Simulation summary

Within WC, ordered CdAl₁.₅In₀.₅O₄ (R3̄m, #166) (remark: doubtful: it includes the strain energy of another functional's geometry) is found to have an enthalpy of mixing ΔH_mix from the Fd3̄m end members CdIn₂O₄ and CdAl₂O₄ of 18.02 meV/atom.